{"compound": "MoO2Br2 on N(CH3)2-covered, Si-terminated Mo3Si(110) (N(CH3)2 coverage 3.7 nm⁻²)", "system": "supercell area of 1.35 nm²", "method": "rev-vdW-DF2", "remark": "the layer rearranges into a higher form than its reference, and a lower one may exist; the search may have missed a lower arrangement of the layer", "closest Mo(ads)–Si(surf) contact [Å]": 2.44, "nearest-neighbor distance from adsorbate Mo to surface Mo [Å]": 2.68, "closest O(ads)–Si(surf) contact [Å]": 1.70, "closest O(ads)–Mo(surf) contact [Å]": 2.15, "longest intra-adsorbate Mo-Br bond length [Å]": 2.58, "longest intra-adsorbate Mo-O bond length [Å]": 2.06}
{"compound": "Mo(N(CH3)2)3 adsorbed on Mo/Si-terminated tetragonal MoSi2(110)", "method": "rev-vdW-DF2", "closest Mo(ads)–Si(surf) contact [Å]": 2.29, "nearest-neighbor distance from adsorbate Mo to surface Mo [Å]": 2.97, "closest N(ads)–Mo(surf) contact [Å]": 2.24, "longest intra-adsorbate Mo-N bond length [Å]": 2.16, "longest intra-adsorbate C-N bond length [Å]": 1.48}